Simulation summary

Bi$_2$NiO$_4$ in P4$_2$/mbc, no. 135, ion: O, by: vacancy, directions: 3
functional: a learned potential (on structures that it relaxed and DFT didn't)
remark: here with no correction for the supercell's size
ML-potential V_O diffusion barrier E$_{mig}$ for transport in all three directions: 0.95 eV

HfW2O8 in P213, ion: O, by: vacancy, directions: 3
functional: a learned potential (on structures that it relaxed and DFT didn't)
remark: here with no correction for the supercell's size
ML-potential V_O diffusion barrier E$_{mig}$ for transport in all three directions: 1.61 eV